r²SCAN gives ordered VTa0.5Nb0.5O4 (#115) (1 + 1 superlattice) a N(E) within ~0.4 eV of EF of 0.271 states/eV per atom, a spin polarization around the Fermi energy of 87.31 % and a maximum site-projected spin moment of 1.823 μB. rSCAN gives ordered CoGe0.5Si0.5 (#31) a N(E) within ~0.4 eV of EF of 0.346 states/eV per atom, a spin polarization around the Fermi energy of -17.21 % and a maximum site-projected spin moment of 0.625 μB. DFT-LDA gives ordered Hf0.5Ti0.5NbSi4 (#38) a N(E) within ~0.4 eV of EF of 0.409 states/eV per atom. GGA-PBE gives BaGa4 (#139) a N(E) within ~0.4 eV of EF of 0.271 states/eV per atom. rVV10 predicts that Au2Bi2PNCl2 (#160) (2 + 2 superlattice) has a N(E) within ~0.4 eV of EF of 0.409 states/eV per atom. RPBE gives Rh2SiGe (Pmc21) (3 + 3 superlattice) a N(E) within ~0.4 eV of EF of 0.373 states/eV per atom. MS2 gives MoWRe6 (P-6m2) (1 + 1 superlattice) a N(E) within ~0.4 eV of EF of 0.964 states/eV per atom. GGA-PBE predicts that InAlNSb (#156) has a N(E) within ~0.4 eV of EF of 0.231 states/eV per atom. DFT-LDA predicts that FePdNiPt (#123) (1 + 1 superlattice) has a N(E) within ~0.4 eV of EF of 1.121 states/eV per atom, a spin polarization around the Fermi energy of -53.44 % and a maximum site-projected spin moment of 2.981 μB. AM05 predicts that PtPdTe2Se2 (#3) (2 + 2 superlattice) has a N(E) within ~0.4 eV of EF of 0.408 states/eV per atom. GGA-PBEsol gives ordered PdGe0.5Si0.5 (#31) a N(E) within ~0.4 eV of EF of 0.283 states/eV per atom. GGA-PBEsol gives TaVCo6 (#67) (2 + 2 superlattice) a N(E) within ~0.4 eV of EF of 1.171 states/eV per atom, a spin polarization around the Fermi energy of -29.14 % and a maximum site-projected spin moment of 1.004 μB. r²SCAN gives ordered NbMo1.5W1.5 (#166) (2 + 2 superlattice) a N(E) within ~0.4 eV of EF of 0.433 states/eV per atom. GGA-PBE gives ordered Hf0.5Ti0.5GeSi (#22) (1 + 1 superlattice) a N(E) within ~0.4 eV of EF of 0.356 states/eV per atom. r²SCAN+rVV10 gives HfTiC2 (P4/mmm) a N(E) within ~0.4 eV of EF of 0.136 states/eV per atom. r²SCAN+rVV10 predicts that Fe2Co3Ni3 (#115) has a N(E) within ~0.4 eV of EF of 0.681 states/eV per atom, a spin polarization around the Fermi energy of -59.66 % and a maximum site-projected spin moment of 3.026 μB. TPSS gives InLiO (#123) a N(E) within ~0.4 eV of EF of 0.166 states/eV per atom. DFT-LDA predicts that ScNbRuFe (#99) has a N(E) within ~0.4 eV of EF of 0.533 states/eV per atom. GGA-PBE predicts that Fe2Co2PdPtNi2 (R3m) (2 + 2 superlattice) has a N(E) within ~0.4 eV of EF of 1.294 states/eV per atom, a spin polarization around the Fermi energy of -68.73 % and a maximum site-projected spin moment of 2.870 μB. GGA-PBEsol gives TcNi (#129) (2 + 2 superlattice) a N(E) within ~0.4 eV of EF of 1.281 states/eV per atom. r²SCAN gives PtSeTe (#156) a N(E) within ~0.4 eV of EF of 0.286 states/eV per atom. LDA (VWN) predicts that TiZrGe (#63) has a N(E) within ~0.4 eV of EF of 1.157 states/eV per atom. LAK predicts that orthorhombic palladium monogermanide has a N(E) within ~0.4 eV of EF of 0.252 states/eV per atom. DFT-LDA gives ordered Fe2SbTe0.5Se0.5 (#187) (1 + 1 superlattice) a N(E) within ~0.4 eV of EF of 1.005 states/eV per atom, a spin polarization around the Fermi energy of -29.95 % and a maximum site-projected spin moment of 1.510 μB. WC gives ZrNbCN (Pmmm) (3 + 3 superlattice) a N(E) within ~0.4 eV of EF of 0.378 states/eV per atom. GGA-PBEsol gives ordered Hf0.5Zr0.5 (#187) (1 + 1 superlattice) a N(E) within ~0.4 eV of EF of 1.020 states/eV per atom. SCAN predicts that Li2VS2 (Fmm2) has a N(E) within ~0.4 eV of EF of 0.323 states/eV per atom, a spin polarization around the Fermi energy of 40.43 % and a maximum site-projected spin moment of 1.784 μB. r²SCAN gives NiAs-type nickel bismuthide (#194) a N(E) within ~0.4 eV of EF of 0.623 states/eV per atom. DFT-LDA gives HfZrH4 (R-3m) a N(E) within ~0.4 eV of EF of 0.298 states/eV per atom. LAK predicts that Ni2SnBi (#187) (1 + 1 superlattice) has a N(E) within ~0.4 eV of EF of 0.494 states/eV per atom. BLYP predicts that Mo2P2O (#166) has a N(E) within ~0.4 eV of EF of 0.720 states/eV per atom and an ω_max(Γ) of the simulation cell of 487.0 cm^-1. DFT-LDA gives face-centered cubic palladium (remark: doubtful) a N(E) within ~0.4 eV of EF of 1.689 states/eV per atom.